{"compound": "RhPdPtSn", "space_group": "F-43m", "method": "r2SCAN", "DOS at EF with SOC [per eV per atom]": 0.37}
{"compound": "PtAuSb", "space_group": "C2/m", "method": "r2SCAN", "DOS at EF with SOC [per eV per atom]": 0.39}
{"compound": "La2Ir3Ga", "space_group": "R-3m", "method": "r2SCAN", "DOS at EF with SOC [per eV per atom]": 0.38}
{"compound": "Pt3Zn8", "space_group": "C2/m", "method": "r2SCAN", "DOS at EF with SOC [per eV per atom]": 0.22, "binding energy per atom relative to free atoms (SOC included) [eV/atom]": 2.91}
{"compound": "Rb3Na2HgF9", "space_group": "P-3m1", "method": "r2SCAN", "DOS at EF with SOC [per eV per atom]": 0.56}
{"compound": "NpBe13", "space_group": "Fm-3c", "method": "r2SCAN", "DOS at EF with SOC [per eV per atom]": 0.18}
{"compound": "Sc2Mg2Ag2CdTl", "space_group": "P-4m2", "method": "r2SCAN", "DOS at EF with SOC [per eV per atom]": 0.32}
{"compound": "Sc4Ni2Sn5", "space_group": "P2/m", "method": "r2SCAN", "DOS at EF with SOC [per eV per atom]": 0.51}
{"compound": "AgAu15In4", "space_group": "P4/mmm", "method": "r2SCAN", "DOS at EF with SOC [per eV per atom]": 0.34}
{"compound": "RuPd3Pt12", "space_group": "P4/mmm", "method": "r2SCAN", "DOS at EF with SOC [per eV per atom]": 1.49}
{"compound": "Ti2TeSe6", "space_group": "C2/m", "method": "r²SCAN+rVV10", "DOS at EF with SOC [per eV per atom]": 0.017}
{"compound": "Na3PuTi2Te6", "space_group": "C2/m", "method": "r²SCAN+rVV10", "DOS at EF with SOC [per eV per atom]": 0.35}